DFT results

- Sc2Zn2Al (space group P4/mbm): PET-OMAD-S (machine-learned potential) (remark: without LO-TO splitting) top zone-centre optical mode 267 cm^-1